Relaxed structures from a DFT study of the ligand transfer O* + Htfac → O-H* + tfac* (tfac = trifluoroacetylacetonate), which hands tfac to a top Hf atom (originally bonded to 5 O) on bare amorphous HfO2

They can include metastable forms and reference structures, such as a clean host or a free molecule. Learned potentials proposed many of the starting structures, and made any amorphous part.

A slab (C5F3H11Hf28O61), relaxed in r2SCAN+rVV10 with the first 49 atoms held:
108
Lattice="11.0452 0 0 -0.3012 10.8186 0 0 0 30" pbc="T T F"
H 3.936 6.808 6
O 4.147 7.473 6.655
H 0.503 1.544 7.021
H 2.618 3.776 7.005
O 1.034 0.885 7.479
O 1.971 3.436 7.627
H 6.892 8.544 7.691
O 1.544 9.102 7.87
O 9.528 8.735 8.066
Hf 3.057 7.979 8.209
H 4.377 10.627 8.22
O 2.018 6.307 8.3
O 4.565 9.685 8.312
O 6.901 8.257 8.61
Hf -0.088 9.996 8.559
O 10.165 4.413 8.75
Hf 2.333 1.742 8.914
O 4.261 1.958 8.916
Hf 1.026 4.792 8.981
H 6.879 6.044 8.958
O 9.872 0.572 9.287
O 6.962 5.309 9.578
O 7.571 2.533 9.751
Hf 8.725 8.243 9.782
O 1.72 0.124 9.932
Hf 5.617 9.168 10.042
O 1.548 3.061 10.13
Hf 8.717 4.309 10.109
O 3.958 7.954 10.117
Hf 5.618 2.347 10.356
O 9.403 6.454 10.389
O 10.53 9.066 10.431
O 5.564 0.263 10.567
Hf 8.797 1.012 10.78
O 7.66 9.826 10.836
O 0.983 5.385 10.872
O 5.046 4.194 10.951
O 6.887 7.56 10.973
O 9.74 2.813 11.216
Hf 6.206 5.764 11.69
O 1.466 8.172 11.661
Hf 0.733 10.249 11.7
Hf -0.152 6.857 11.828
Hf 0.517 3.438 11.92
O 7.726 4.499 11.956
O 4.279 2.079 12.061
O 6.846 1.814 12.203
Hf 3.387 7.977 12.179
O 5.192 9.052 12.168
O 9.945 0.189 12.281
O 4.184 6.129 12.331
O 1 1.495 12.367
O 2.833 10.179 12.501
Hf 5.103 0.28 12.632
O 10.291 5.062 12.609
Hf 3.996 3.962 12.719
Hf 7.396 8.74 12.732
O 9.416 8.093 12.849
O 2.035 4.126 13.133
O 6.793 6.884 13.405
O 6.692 10.46 13.547
Hf 7.448 3.1 13.623
O 5.746 4.413 13.649
O 0.477 9.942 13.737
Hf 10.758 1.042 14.02
O 0.476 6.828 13.987
O -0.082 3.134 14.13
O 3.015 8.093 14.266
O 8.766 1.686 14.403
O 4.484 0.22 14.518
O 3.797 2.86 14.535
Hf 10.338 5.159 14.597
O 8.303 4.748 14.764
Hf 10.309 8.575 14.808
Hf 2.319 10.081 14.878
Hf 1.893 3.292 14.994
O 7.85 8.665 14.95
O 1.524 1.268 15.124
O 6.317 2.427 15.184
Hf 7.549 6.608 15.186
Hf 7.634 10.806 15.251
O 3.352 5.154 15.417
O 9.646 10.441 15.412
Hf 2.051 6.765 15.582
O 9.521 6.809 15.64
Hf 5.028 4.021 15.719
O 0.868 4.887 15.791
O 1.012 8.646 15.848
Hf 4.901 0.974 16.326
O 5.999 5.924 16.35
H 5.232 6.53 16.549
O 6.634 0.075 16.703
O 3.115 10.555 16.679
O 3.745 7.402 16.901
O 4.505 2.789 17.13
O 1.253 6.694 17.556
H 5.599 9.045 17.764
C 3.745 8.024 18.02
C 1.432 7.516 18.505
C 5.067 8.48 18.533
F 10.225 8.171 18.658
H 5.667 7.597 18.782
C 2.587 8.208 18.792
C 0.197 7.677 19.39
H 4.97 9.091 19.427
H 2.631 8.836 19.667
F 10.845 6.495 19.881
F 0.394 8.507 20.422

A slab (C5F3H11Hf28O61), relaxed in r2SCAN+rVV10 with the first 49 atoms held:
108
Lattice="11.0452 0 0 -0.3012 10.8186 0 0 0 30" pbc="T T F"
H 3.936 6.808 6
O 4.147 7.473 6.655
H 0.503 1.544 7.021
H 2.618 3.776 7.005
O 1.034 0.885 7.479
O 1.971 3.436 7.627
H 6.892 8.544 7.691
O 1.544 9.102 7.87
O 9.528 8.735 8.066
Hf 3.057 7.979 8.209
H 4.377 10.627 8.22
O 2.018 6.307 8.3
O 4.565 9.685 8.312
O 6.901 8.257 8.61
Hf -0.088 9.996 8.559
O 10.165 4.413 8.75
Hf 2.333 1.742 8.914
O 4.261 1.958 8.916
Hf 1.026 4.792 8.981
H 6.879 6.044 8.958
O 9.872 0.572 9.287
O 6.962 5.309 9.578
O 7.571 2.533 9.751
Hf 8.725 8.243 9.782
O 1.72 0.124 9.932
Hf 5.617 9.168 10.042
O 1.548 3.061 10.13
Hf 8.717 4.309 10.109
O 3.958 7.954 10.117
Hf 5.618 2.347 10.356
O 9.403 6.454 10.389
O 10.53 9.066 10.431
O 5.564 0.263 10.567
Hf 8.797 1.012 10.78
O 7.66 9.826 10.836
O 0.983 5.385 10.872
O 5.046 4.194 10.951
O 6.887 7.56 10.973
O 9.74 2.813 11.216
Hf 6.206 5.764 11.69
O 1.466 8.172 11.661
Hf 0.733 10.249 11.7
Hf -0.152 6.857 11.828
Hf 0.517 3.438 11.92
O 7.726 4.499 11.956
O 4.279 2.079 12.061
O 6.846 1.814 12.203
Hf 3.387 7.977 12.179
O 5.192 9.052 12.168
O 9.945 0.189 12.291
O 4.158 6.129 12.328
O 0.993 1.5 12.38
O 2.824 10.181 12.487
Hf 5.099 0.278 12.626
O 10.305 5.055 12.61
Hf 3.993 3.957 12.734
Hf 7.38 8.727 12.749
O 9.418 8.088 12.848
O 2.021 4.136 13.16
O 6.762 6.894 13.414
Hf 7.435 3.101 13.633
O 5.744 4.429 13.631
O 6.664 10.448 13.574
O 0.473 9.936 13.761
O 0.488 6.829 13.939
Hf 10.75 1.043 14.03
O -0.069 3.135 14.188
O 3.062 8.119 14.271
O 8.752 1.664 14.407
O 4.443 0.249 14.505
O 3.792 2.883 14.556
Hf 10.347 5.141 14.598
O 8.361 4.712 14.708
Hf 10.248 8.575 14.799
O 7.903 8.672 14.947
Hf 2.304 10.158 14.917
Hf 1.917 3.32 15.029
O 1.539 1.272 15.131
O 6.297 2.487 15.192
Hf 7.542 6.538 15.203
Hf 7.629 10.789 15.266
O 3.369 5.236 15.365
Hf 2.025 6.806 15.384
O 9.659 10.451 15.445
O 9.549 6.788 15.646
Hf 5.068 4.169 15.752
O 0.89 4.962 15.844
O 0.992 8.563 15.876
Hf 4.892 1.104 16.276
O 6.188 5.76 16.335
O 6.612 0.173 16.697
O 3.108 10.633 16.687
O 4.484 2.883 17.132
O 2.99 7.239 17.3
H 4.822 7.522 17.299
O 5.478 8.095 17.755
F 0.534 6.906 18.179
C 2.701 7.863 18.362
C 4.946 8.701 18.78
F 0.645 8.985 18.804
H 6.287 10.297 18.844
C 1.247 7.799 18.868
C 3.611 8.569 19.135
C 5.9 9.539 19.534
H 6.751 8.93 19.848
H 3.259 9.077 20.02
F 1.242 7.413 20.161
H 5.435 10.007 20.396

A slab (C5F3H11Hf28O61), relaxed in r2SCAN+rVV10 with the first 49 atoms held:
108
Lattice="11.0452 0 0 -0.3012 10.8186 0 0 0 30" pbc="T T F"
H 3.936 6.808 6
O 4.147 7.473 6.655
H 0.503 1.544 7.021
H 2.618 3.776 7.005
O 1.034 0.885 7.479
O 1.971 3.436 7.627
H 6.892 8.544 7.691
O 1.544 9.102 7.87
O 9.528 8.735 8.066
Hf 3.057 7.979 8.209
H 4.377 10.627 8.22
O 2.018 6.307 8.3
O 4.565 9.685 8.312
O 6.901 8.257 8.61
Hf -0.088 9.996 8.559
O 10.165 4.413 8.75
Hf 2.333 1.742 8.914
O 4.261 1.958 8.916
Hf 1.026 4.792 8.981
H 6.879 6.044 8.958
O 9.872 0.572 9.287
O 6.962 5.309 9.578
O 7.571 2.533 9.751
Hf 8.725 8.243 9.782
O 1.72 0.124 9.932
Hf 5.617 9.168 10.042
O 1.548 3.061 10.13
Hf 8.717 4.309 10.109
O 3.958 7.954 10.117
Hf 5.618 2.347 10.356
O 9.403 6.454 10.389
O 10.53 9.066 10.431
O 5.564 0.263 10.567
Hf 8.797 1.012 10.78
O 7.66 9.826 10.836
O 0.983 5.385 10.872
O 5.046 4.194 10.951
O 6.887 7.56 10.973
O 9.74 2.813 11.216
Hf 6.206 5.764 11.69
O 1.466 8.172 11.661
Hf 0.733 10.249 11.7
Hf -0.152 6.857 11.828
Hf 0.517 3.438 11.92
O 7.726 4.499 11.956
O 4.279 2.079 12.061
O 6.846 1.814 12.203
Hf 3.387 7.977 12.179
O 5.192 9.052 12.168
O 9.945 0.188 12.288
O 4.156 6.127 12.332
O 0.991 1.502 12.379
O 2.827 10.185 12.467
Hf 5.087 0.274 12.629
O 10.305 5.057 12.61
Hf 3.995 3.954 12.736
Hf 7.377 8.726 12.751
O 9.421 8.086 12.851
O 2.022 4.138 13.163
O 6.759 6.892 13.417
Hf 7.438 3.095 13.63
O 5.744 4.425 13.634
O 6.664 10.446 13.573
O 0.472 9.938 13.763
O 0.495 6.822 13.938
Hf 10.743 1.043 14.026
O -0.071 3.14 14.187
O 3.067 8.132 14.272
O 8.752 1.663 14.408
O 4.448 0.22 14.516
O 3.789 2.874 14.563
Hf 10.347 5.138 14.597
O 8.366 4.711 14.699
Hf 10.245 8.578 14.799
O 7.907 8.668 14.947
Hf 2.292 10.18 14.947
Hf 1.915 3.319 15.026
O 1.525 1.28 15.122
O 6.297 2.477 15.186
Hf 7.544 6.532 15.206
Hf 7.626 10.781 15.269
O 3.374 5.23 15.379
Hf 2.025 6.833 15.366
O 9.661 10.45 15.444
O 9.551 6.785 15.644
Hf 5.081 4.163 15.746
O 0.885 4.961 15.864
O 0.993 8.557 15.879
Hf 4.905 1.091 16.284
O 6.226 5.716 16.353
O 6.609 0.147 16.69
O 3.052 10.724 16.695
F 4.799 8.26 16.852
O 4.521 2.883 17.153
O 2.598 6.824 17.467
H 1.807 5.147 17.83
C 4.622 7.876 18.119
C 3.635 6.697 18.178
O 1.948 4.395 18.448
F 5.815 7.579 18.647
F 4.114 8.902 18.812
C 3.902 5.624 19.018
C 3.06 4.52 19.122
H 3.722 2.574 19.344
H 4.817 5.624 19.589
C 3.357 3.372 19.998
H 2.447 3.022 20.484
H 4.123 3.61 20.73
